Calculated properties

Compound & Space group & Case & Functional & Remark & Result \\
\hline
Ba₂PbZrO₆ & P4/mmm & - & HSE06@PBE & - & calculated smallest valence-to-conduction band gap at the same k-point 3.407 eV \\
Pt3Fe2Ni & Pmm2 & - & MACE-MPA-0 (machine-learned potential) & - & Voigt–Reuss–Hill shear modulus 78.26 GPa; VRH-averaged elastic modulus E 209.3 GPa \\
InGaAlAs3 & Imm2 & -1.5% biaxial strain in the (100) plane & optB88-vdW & - & calculated band gap 0.36 eV \\
In2Ga3P3As2 & Cm & -0.75% biaxial strain in the (100) plane & DFT-PBE & - & unit cell dimension a 13.55 angstrom; lattice constant b 4.058 angstrom; c-axis length 9.913 angstrom; density 4.741 g/cm³; average nearest-neighbor distance 2.434 angstrom; minimum first-shell coordination distance d_min of As 2.477 angstrom \\
SrLaGaO₄ & I4mm & -1.5% biaxial strain parallel to (110) & vdW-DF-cx & - & mean atomic volume 13.1 Å³/atom \\
TaCuAl₂ & I4̄m2 & - & EAM (force field) & doubtful: it relaxed to a cell whose proportions differ from the given one's by over 8% & wavenumber of the lowest-lying optical phonon at the Brillouin zone centre (negative if imaginary) 105.2 cm^-1 \\
Sn2GeC & P3m1 & - & MS2 & doubtful & DOS near EF (about ±0.2 eV) 0.200 states/eV per atom \\
Mo₃ReS₈ & Imm2 & uniaxial strain ε = +0.75% along [100] & rev-vdW-DF2 & - & mean atomic volume 18.1 Å³/atom \\
InAu₃O₂ & Pmma & uniaxial strain ε = +0.75% along [001] & DFT-r2SCAN & - & maximum first-shell In–neighbour separation r_max 2.384 angstrom; average strain perpendicular to the loading direction -0.294 % \\
Cu₂AuIn₂ & P3m1 & - & PET-OMat-S (machine-learned potential) & - & wavenumber of the lowest-lying optical phonon at the Brillouin zone centre (negative if imaginary) 51.40 cm^-1 \\
TaNbN & Cm & - & DFT-PBEsol & - & minimum first-shell coordination distance d_min of Ta 2.131 angstrom; maximum first-shell Ta–neighbour separation r_max 2.147 angstrom \\
Ga₃BIn & Pm3̄m & - & DFT-PBE & - & B0 58 GPa \\
KBBF (KBe₂BO₃F₂) & - & -0.75% biaxial strain parallel to (0001) & DFT-PBE & without LO-TO splitting & highest optical phonon frequency at Γ 1292 cm^-1 \\
Pt₇NiGe₃Si₅ & Pm & +1.2% biaxial strain parallel to (001) & DFT-PBEsol & - & unit cell dimension a 5.631 angstrom; lattice constant b 3.646 angstrom; c-axis length 11.84 angstrom; density 12.17 g/cm³; average nearest-neighbor distance 2.418 angstrom; minimum first-shell coordination distance d_min of Pt 2.400 angstrom \\
ordered W₀.₅Mo₀.₅N & P3̄m1 & (101̄0) in-plane biaxial strain of +2.4%, no out-of-plane cell relaxation & DFT-PBE & - & DOS near EF (about ±0.2 eV) 0.496 states/eV per atom; mean carrier speed at the Fermi energy 6.734 10⁵ m/s; strain-induced change in total energy 30.89 meV per atom; mean in-plane normal stress in the tension-positive convention 19.40 GPa \\
Ta₂MoHg & Fm3̄m & - & DFT-PBE & - & formation energy from the elements 0.33 eV/atom \\